ωB97X-V gives the gas-phase oxygen transfer MoCp(CO)(NO) + N2O → MoOCp(CO)(NO) + N2 a net charge on the Mo atom in reactant 1 by Hirshfeld partitioning of 0.43 e.
ωB97X-D3(BJ) predicts that the vapor-phase conversion of Mo(C6H6)(CO)2 into Mo(C6H6)(SiH3)2(CO)2 via Si2H6 oxidative addition has a net charge on the Mo atom in reactant 1 by Hirshfeld partitioning of 0.32 e, a reacting Si–Si bond distance in reactant 2 of 2.33 angstrom, a Mayer bond order of the reactive silicon–silicon bond in reactant 2 of 0.95 and a Hirshfeld charge q(Si) at the reaction centre of the second reactant of 0.2 e.